PBEsol run on Zr3CN2 [P-3m1], +0.75% biaxial strain in the (11-20) plane finished: mean atomic volume = 12.2 Å³/atom
PBE+D3(BJ) run on Na2SO [P31m, #157] finished: m_e* = 0.49 m₀